| Formula | Space group | Case | Functional | ΘD (elastic) [K] |
|---|---|---|---|---|
| TaTi2O6 | P-31m | P-31m order with 33% unlike pairs | MACE-MPA-0 (machine-learned potential) | 456.3 |